{"formula": "*SiBrCl2 → *SiBrCl + *Cl on t-WSi2(112) (tetragonal phase, Si-terminated)", "xc": "RPBE//rev-vdW-DF2", "activation barrier from the adsorbed reactant [eV]": 0.54}
{"formula": "N substituting for Se beside an empty Se site in the other Se sublayer of an unsupported 2H-WSe2 monolayer", "xc": "r2SCAN+rVV10", "remark": "not checked against measurements", "binding energy (positive if they attract) (between neutral defects) [eV]": 0.67}
{"formula": "clean TiN(100) surface", "case": "surface Ti atom (bonded to 5 N, and to C of the adsorbate; level with the adsorbate-free surface's top heavy atom) beside intact adsorbed CO, coverage 0.86 per nm²", "xc": "PBEsol ΔSCF on r2SCAN+rVV10 geometries", "remark": "its lab check passed, but had no case like this; its calibration, in a metal, may not carry over", "core-level Ti 2p3/2 binding energy (from the Fermi level, calibrated to one measured line) [eV]": 454.61}
{"formula": "dissociation of adsorbed SiHCl into adsorbed SiCl and H on Ni/Si-terminated NiSi(010) (b < a < c setting)", "xc": "rev-vdW-DF2", "remark": "this method missed its lab check; the saddle has no imaginary mode on a rigid slab", "activation barrier from the adsorbed reactant [eV]": 0.27}
{"formula": "a-In–Ga–Zn–O with cation ratio In:Ga:Zn = 2:1:2", "case": "Zn atom (bonded to 4 O; 3.92 Å from the defect) at interstitial H (charge +1; as a hydroxyl; nearest metals Ga at 2.4 Å, In at 2.4 Å, In at 2.7 Å, Zn at 2.8 Å and Zn at 3.0 Å)", "xc": "r²SCAN", "remark": "not checked against measurements; a learned potential made the glass; without the cell's charged background, about 0.2 eV higher per unit of positive charge; with the core hole its sign may differ", "initial-state Zn 1s binding-energy shift (relative to its element's mean in the defect-free film) [eV]": 0.25, "initial-state Zn 1s binding-energy shift (relative to the same atom without the defect) [eV]": 0.14}
{"formula": "elementary step NiO(acac)* → O* + Ni(acac)* over Ni(111)", "case": "acac: acetylacetonate", "xc": "rev-vdW-DF2", "remark": "this method puts whole depositions too far uphill", "reaction energy (each species adsorbed separately) [eV]": 0.12}
{"formula": "tetragonal (P42/nmc) HfO2 with Al on 12.5% of the cation sites and compensating vacancies on 3.12% of the O sites, with the dopants filling adjacent cation planes in turn, normal to the polar phase's a axis", "case": "stress-free, Hf28Al4O62 cell", "xc": "LDA", "remark": "the same calculation in r2SCAN+rVV10 missed its lab check; the tetragonal cell is distorted, and is tetragonal only on average", "energy relative to the polar Pca21 phase [meV per formula unit]": -0.8}
{"formula": "densified amorphous SiO2", "case": "one CO2 molecule, at one cell's lowest site, centred 2.01 Å from the nearest atom of the undisturbed glass, closest contact C to O 2.47 Å", "xc": "rev-vdW-DF2 on r2SCAN+rVV10 geometries", "remark": "not checked against measurements; the glass is a bond-switching model", "solution energy (from the free gas, negative if bound) [eV]": 0.41}
{"formula": "clean Mo(110)", "case": "surface Mo atom (bonded to H and 10 Mo, and to C of the adsorbate; level with the adsorbate-free surface's top heavy atom; one of 2 alike) beside reacted SiMe2(NMe2)2 (split into C5H15N2Si (on Mo) and CH3 (on Mo)), coverage 0.89 per nm²", "xc": "r2SCAN on r2SCAN+rVV10 geometries", "remark": "other products may be lower", "Bader charge of Mo (ground state) [e]": 0.12, "Bader charge of Mo (with the core hole, counting its charge) [e]": -0.32}
{"formula": "amorphous form of Ga2O3", "case": "Ga atom (bonded to 4 O at 1.77 to 2.00 Å), defect-free, quenched sample 4", "xc": "LAK on r2SCAN geometries", "remark": "such values missed their lab check; a learned potential made the glass", "quadrupole coupling C_Q of ⁷¹Ga [MHz]": -33.1}
{"formula": "a-Si3N4 surface bearing 4.3 NH2 groups and 4.3 NH groups per nm²", "case": "HfCl4 adsorbed on a full inhibitor layer of acetylacetone (enol) (bound by Hacac + NH2* → C5H7O2* + NH3; 3.4 per nm²), 1.16 nm² cell, gas at 10 Pa", "xc": "transition-state theory on r2SCAN+rVV10", "remark": "not checked against measurements; one patch of a glass that a learned potential made; the slab has a lower form; with estimated vibrations", "log10 of the equilibrium fractional coverage by the intact molecule, ignoring reactions (250 °C)": -0.6}
{"formula": "parallel bilayer of ZrS2 on H-MoTe2 midway between AbA BcA and AbA CaB stacking", "case": "sites lettered from the bottom, anions in capitals, strained to a common lattice", "xc": "rev-vdW-DF2", "remark": "not checked against measurements; rough, as the gap is nearly or fully closed; sensitive to the choice of valence shells", "energy relative to AbA BcA stacking [meV per unit cell]": 32.26, "interlayer spacing between the facing atomic planes [Å]": 3.275}
{"formula": "the gas-phase dissociation SnH2(NH2)2⁻ → SnH(NH2)2 + H⁻", "xc": "ωB97M-V//ωB97X-D3(BJ)", "remark": "not checked against measurements; the ion is at best metastable", "dissociation energy at 0 K [eV]": 2.03}
{"formula": "gaseous HfMeCl3", "case": "name: trichloro(methyl)hafnium", "xc": "binary-encounter-Bethe (BEB) theory on Hartree-Fock orbitals with an ωB97M-V threshold", "remark": "not checked against measurements; Hartree-Fock's electronic state may differ from DFT's", "peak total electron-impact ionization cross section [Å²]": 15.4, "electron energy at the peak of the ionization cross section [eV]": 72}
{"formula": "zinc- and vanadium-codoped wurtzite AlN, with 16.7% and 8.33% of cation sites occupied, respectively", "case": "stress-free, one quasi-random Al36Zn8V4N48 cell, uniform polarization reversal through the layered hexagonal structure", "xc": "HSE06 on r2SCAN+rVV10 geometries", "remark": "not checked against measurements; a structure has almost no gap, so the k-mesh may be too coarse", "switching barrier [meV per formula unit]": 234.4}
{"formula": "Br⁻ + SO⁺ ion-pair channel of gas-phase SOBr under electron impact", "xc": "PBE0-D3(BJ)//ωB97X-D3(BJ)", "remark": "not checked against measurements", "thermochemical threshold energy at 0 K [eV]": 9.18}
{"formula": "reaction NO* → N* + O* on Mo/N-terminated β-Mo2N(001)", "xc": "r2SCAN+rVV10//rev-vdW-DF2", "remark": "the same calculation in rev-vdW-DF2 missed its lab check", "activation barrier from the adsorbed reactant [eV]": 0.37}
{"formula": "amorphous In-Ga-Zn oxide (In:Ga:Zn = 1:3:2)", "case": "In atom (neighbours O at 2.02, 2.08 and 2.11 Å; H at 1.82 Å; nearest metal Ga at 2.96 Å; 1.82 Å from the defect) at an O vacancy holding one H (charge +1; as H on metal; the missing O was bonded to 2 In, 1 Ga and 1 Zn; nearest metals In at 2.1 Å, In at 2.2 Å, Ga at 2.2 Å, Zn at 2.6 Å and Zn at 3.6 Å)", "xc": "r²SCAN", "remark": "not checked against measurements; a learned potential made the glass; without the cell's charged background, about 0.2 eV higher per unit of positive charge; with the core hole its sign may differ", "initial-state In 1s binding-energy shift (relative to its element's mean in the defect-free film) [eV]": 0.67, "initial-state In 1s binding-energy shift (relative to the same atom without the defect) [eV]": 0.42}
{"formula": "amorphous In-Ga-Zn oxide (In:Ga:Zn = 5:1:3)", "case": "O atom (of a hydroxyl; neighbours In at 2.18 Å (which has 6 O), In at 2.20 Å (5 O), Zn at 2.33 Å (5 O); H at 0.983 Å; 0.98 Å from the defect) at interstitial H (charge +1; as a hydroxyl; nearest metals In at 2.5 Å, In at 2.7 Å, Zn at 2.8 Å, In at 2.9 Å and In at 3.0 Å)", "xc": "r2SCAN with a full core hole", "remark": "such values missed their lab check; a learned potential made the glass", "shift of the onset of the O K-edge absorption (relative to the same atom without the defect) [eV]": 1.85, "shift of the centroid of the O K-edge absorption (relative to the same atom without the defect) [eV]": 0.94}
{"formula": "(Ga, Nb) co-doped SrHfO3 perovskite (1 Ga and 1 Nb on Hf sites per 8 f.u.)", "case": "lowest arrangement found, stress-free, space group P-1, pseudocubic axes a ≤ b ≤ c, single domain at 0 K and fixed strain", "xc": "r2SCAN+rVV10 with PBEsol's Born charges and ε∞", "remark": "this method missed its lab check", "lowest principal static permittivity": 28.3, "middle principal static permittivity": 31.1, "highest principal static permittivity": 41.3}
{"formula": "bare WC(0001), ending in W", "case": "reaction Ru(EtCp)2 → C14H17Ru* + H* (by C-H scission; Ru(EtCp)2 = bis(ethylcyclopentadienyl)ruthenium) at a full inhibitor layer of aniline (bound by aniline → C6H6N* + ½ H2; 3.4 per nm²), 0.88 nm² cell, gas at 10 Pa", "xc": "transition-state theory on optB88-vdW//r2SCAN+rVV10", "remark": "not checked against measurements; an unconfirmed saddle; crowded by its periodic images; other bonds change too; with estimated vibrations", "Arrhenius activation energy of the reaction from the adsorbed state (250 °C) [eV]": 1.47, "log10 of the rate constant of the reaction from the adsorbed state in s⁻¹ (250 °C)": -0.8}
{"formula": "Cr_Mo–V_S complex in free-standing monolayer 2H-MoS2", "xc": "r2SCAN+rVV10", "remark": "not checked against measurements", "formation energy when neutral (from bcc Cr, bcc Mo and α-S) [eV]": 3.81}
{"formula": "cubic yttrium(III) oxide", "case": "Mo_i", "xc": "DD-RSH-CAM", "remark": "a lower state may be missing; this method missed its lab check on levels", "emission width at 300 K (hole capture at charge +2) [eV]": 0.66}
{"formula": "CaAg2Ge2", "sg": "I4/mmm", "lab value": "a = 4.33, c = 10.93 Å (ThCr2Si2 type)", "xc": "r²SCAN", "lattice constant a [Å]": 4.3172, "lattice constant c [Å]": 10.9248}
{"formula": "Cu", "sg": "Fm-3m", "case": "Ag-H pair (Ag on Cu's site and interstitial H), 108-site supercell, 4.00 Å apart, sharing 1 host neighbour, H beside 6 Cu", "xc": "r²SCAN", "remark": "not checked against measurements", "binding energy (positive if they attract) [eV]": -0.002}
{"formula": "zinc- and titanium-codoped wurtzite GaN, with 16.7% and 16.7% of cation sites occupied, respectively", "case": "stress-free, one quasi-random Ga32Zn8Ti8N48 cell, lowest unconstrained path found for polarization reversal in 48 formula units", "xc": "HSE06 on r2SCAN+rVV10 geometries", "remark": "not checked against measurements", "switching barrier [meV per formula unit]": 96.2}
{"formula": "gas-phase reaction [CaH2]2 → 2 CaH2", "xc": "a collision-limit estimate on CCSD(T)//PBE0-D3(BJ)", "remark": "not checked against measurements", "log10 of an upper bound on the high-pressure rate constant in s⁻¹ (200 °C)": -6.8, "log10 of an upper bound on the high-pressure rate constant in s⁻¹ (300 °C)": -2.6, "log10 of an upper bound on the high-pressure rate constant in s⁻¹ (400 °C)": 0.4}
{"formula": "amorphous InGaZnO4 (cooled at 3 K/ps)", "case": "Ga atom (neighbours O at 1.81, 1.81 and 1.87 Å; nearest metal Zn at 2.82 Å; 1.55 Å from the defect) with the most spin in its sphere at an O vacancy (charge +1; the missing O was bonded to 2 In, 1 Ga and 1 Zn; nearest metals Ga at 1.5 Å, Zn at 2.0 Å, In at 2.1 Å, In at 2.6 Å and Zn at 3.3 Å)", "xc": "LAK on r2SCAN geometries", "remark": "not checked against measurements; a learned potential made the glass; the isotropic part lacks core polarization; this form is never the stable one in HSE06", "isotropic ⁶⁹Ga hyperfine coupling [MHz]": 1118, "principal ⁶⁹Ga hyperfine value (smallest in size) [MHz]": 1060, "principal ⁶⁹Ga hyperfine value (middle in size) [MHz]": 1061, "principal ⁶⁹Ga hyperfine value (largest in size) [MHz]": 1233}
{"formula": "Ta(NH2)(HI)I2 adsorbed on N-terminated ε-TaN(10-11)", "xc": "optB88-vdW//rev-vdW-DF2", "remark": "the same calculation in rev-vdW-DF2 missed its lab check; some starts fell apart, so it may be short-lived", "formation energy (against Ta(s), HI(g), NH3(g) and H2(g)) [eV]": -6.18}
{"formula": "hydroxylated monoclinic HfO2(-111), with 2.3 terminal OH and 2.3 bridging OH per nm²", "case": "surface Hf atom (bonded to 6 O, and to F of the adsorbate; 1.5 Å below the adsorbate-free surface's top heavy atom; one of 3 alike) beside the adsorbed product of the step O-H* + MoF6 → O-MoF5* + HF, coverage 0.76 per nm²", "xc": "r2SCAN+rVV10", "remark": "the product may have lower forms", "shortest bond length Hf-O [Å]": 2.03, "longest bond length Hf-O [Å]": 2.33, "bond length Hf-F (to the adsorbate) [Å]": 2.09}
{"formula": "gas-phase dissociation Zn(EtCp) → Zn + EtCp", "xc": "B2GP-PLYP-D3(BJ)//ωB97X-D3(BJ)", "remark": "not checked against measurements", "bond dissociation energy at 0 K [eV]": 0.65}
{"formula": "a-In–Ga–Zn–O with cation ratio In:Ga:Zn = 1:1:4", "case": "O atom (bonded to 1 In and 3 Zn; 3.26 Å from the defect) at an O vacancy (charge 0; the missing O was bonded to 1 In, 1 Ga and 1 Zn; nearest metals Ga at 1.4 Å, Zn at 1.5 Å, In at 2.8 Å, Ga at 3.3 Å and Zn at 3.5 Å)", "xc": "HSE06 on r2SCAN geometries", "remark": "such values missed their lab check; a learned potential made the glass", "quadrupole coupling C_Q of ¹⁷O [MHz]": -2.91}